First-principles data

formula, space group, case, functional, density of states within about 0.4 eV of the Fermi level [states/eV per atom]
Pd3Pb2Te2, Pmmn, "Mo substituting for Pd (9-fold site), 1 in 12", GGA-PBEsol, 0.458